Computed values

formula & system & functional & remark & min. nonbonded d(I···O), I in adsorbate, O in surface [Å] & largest adsorption-induced change in I-Si bond length [Å] & largest adsorption-induced change in Si-H bond length [Å] \\
\hline
SiH2I2 adsorbed on amorphous SiO2 with 4.1 Si-CH3 per nm² & coverage 0.69 per nm², intact & r²SCAN+rVV10 & one small patch, and a learned potential made the glass & 3.53 & 0.013 & -0.001 \\